Simulation summary

crystal & case & functional & remark & result \\
\hline
bare TiN(100) & reaction HfCl4 → HfCl4* (between the inhibitors) at a full inhibitor layer of ethanol (bound by EtOH → C2H5O* + ½ H2; 6.7 per nm²), less one molecule per cell,, 1.78 nm² cell & r²SCAN+rVV10 & not checked against measurements & reaction energy (from the separated reactants to the adsorbed products) -1.81 eV \\
amorphous Si3N4 with 4.3 NH2 and 4.3 NH per nm² & reaction SiMe3(NHSiMe3) → hmds* + H* (by N-H scission, opening one of the surface's Si-N bonds; SiMe3(NHSiMe3) = hexamethyldisilazane), 1.16 nm² cell & optB88-vdW//r²SCAN+rVV10 & not checked against measurements; its edge-sharing tetrahedra may be unusually reactive; one patch of a glass that a learned potential made; the slab has a lower form & reaction energy (from the separated reactants to the adsorbed products, with the surface annealed) -0.22 eV \\
SiClN(CH₃)₂(ads) → N(CH₃)₂(ads) + SiCl(ads) on hexagonal MoSi₂(101̄1) (Si termination) & - & RPBE//rev-vdW-DF2 & not checked against measurements & reaction energy (each species adsorbed separately) -0.20 eV \\
elementary step MoHO₂I* + H* → MoO₂I* + H₂* on Mo(110) & - & rev-vdW-DF2 & this method puts whole depositions too far uphill; a bond is so stretched that an adsorbate may be little more than its pieces & reaction energy (each species adsorbed separately) 0.75 eV \\
reaction Ta(CH₃)₃Cl₂* + AlH₃* → Ta(CH₃)₃Cl* + AlH₃Cl* on the Al-terminated Al₃Ta(110) surface & - & rev-vdW-DF2 & this method puts whole depositions too far uphill; an adsorbed state has a lower form, perhaps behind a barrier & reaction energy (each species adsorbed separately) -1.77 eV \\
the reaction C2H6* → C2H5* + H* on Si-terminated tetragonal WSi2(112) & - & RPBE//rev-vdW-DF2 & not checked against measurements & reaction energy (each species adsorbed separately) -0.76 eV \\
a-SiO₂ with an OH site density of 4.1 sites/nm² & reaction [C4H7O2]* + HfCl4 → Cl* + [C4H7O2]HfCl3 at a full inhibitor layer of butanoic acid (bound by nPrCOOH + OH* → C4H7O2* + H2O; 3.4 per nm²), less one molecule per cell,, 1.45 nm² cell & r²SCAN+rVV10 & not checked against measurements; one patch of a glass that a learned potential made; the separated products may be too high; the slab has a lower form & reaction energy (from the separated reactants to the separated products) 0.57 eV \\
decomposition of chemisorbed or physisorbed Al(CH₃)₂Cl₂ to surface-bound Al(CH₃)₂Cl and Cl on Al/Ir-terminated IrAl(110) & - & optB88-vdW//rev-vdW-DF2 & this method puts whole depositions too far uphill & reaction energy (each species adsorbed separately) -0.60 eV \\
the reaction RuCl(CO)* → Ru(CO)* + Cl* on Ru(0001) & - & RPBE//rev-vdW-DF2 & this method puts whole depositions too far uphill & reaction energy (each species adsorbed separately) 0.20 eV \\
amorphous HfO2 with 6.7 OH per nm² & reaction [C6H6N]* + HfCl4 → Cl* + [C6H6N]HfCl3 at a full inhibitor layer of aniline (bound by aniline + OH* → C6H6N* + H2O; 4.2 per nm²), less one molecule per cell,, 1.19 nm² cell & HSE06-D3(BJ)//r²SCAN+rVV10 & not checked against measurements; one patch of a glass that a learned potential made & reaction energy (from the separated reactants to the separated products) 0.22 eV \\
amorphous SiC:H dielectric whose H atomic fraction is 42% (represented by Si₄₀C₄₄H₆₀) & reaction Si-Si + HF → Si-F + H-Si of one molecule with one Si-Si bond, at one 2.4 Å bond picked for a low transition state, with the attacked Si bonded to 3 C and 1 Si, and the leaving Si to 3 C and 1 Si at angles of 96°, 101° and 118° to the bond & r²SCAN+rVV10 & this method missed its lab check on reaction energies; the glass is a bond-switching model & reaction energy (from the free gas and the empty glass, negative if favourable) -0.95 eV \\
2×1-reconstructed Si(001) with rebonded SB steps and no spectator adsorbates & reaction SiH2Cl* → SiH2* + Cl* (decomposition of an adsorbed fragment; the group's Cl moves to a surface Si atom that is three or more bonds from its site, and its Si atom bonds to a surface Si atom that is bonded to its site) at two neighbouring rebonded atoms at a step's foot (Si-SiH2Cl and Si-Cl), 4.73 nm² cell & r²SCAN+rVV10 & not checked against measurements; a bare dimer is flat rather than buckled in some state; the steps were kept buckled, though a level form with spins is lower in some methods & reaction energy -0.59 eV \\
the reaction CH3NH* → CH3N* + H* on Rh(111) & - & optB88-vdW//rev-vdW-DF2 & not checked against measurements & reaction energy (each species adsorbed separately) -0.45 eV \\
(2×1) Si₀.₅Ge₀.₅(100) with one hydrogen atom chemisorbed on each atom of the surface dimers & etch step (*Ge)SiH3 → *GeH + SiH2(g) (SiH2 leaving; once the site has reacted with 2 H2), at the Si that starts bonded to H at 1.48, H at 1.48, H at 1.49 and Ge at 2.39 Å, whose 1.48 Å bond breaks, whose 2.39 Å bond breaks, 1.22 nm² cell & HSE06-D3(BJ)//r²SCAN+rVV10 & r2SCAN+rVV10 missed its lab check on desorption; may include the relief of strain in an etched pit; one random arrangement of the alloy & reaction energy (to the separated products) 3.02 eV \\
reaction Cu(iPr-amd)* → Cu(CH3CH(CH2)NC(CH3)NCH(CH3)CH3)* + H* on Al-terminated θ-CuAl2(001) & iPr-amd: N,N'-diisopropylacetamidinate & optB88-vdW//rev-vdW-DF2 & this method puts whole depositions too far uphill & reaction energy (each species adsorbed separately) 0.12 eV \\
bond scission of adsorbed SiH₂Cl that gives SiHCl* and H* on tungsten (110) & - & optB88-vdW//rev-vdW-DF2 & not checked against measurements & reaction energy (each species adsorbed separately) -0.38 eV \\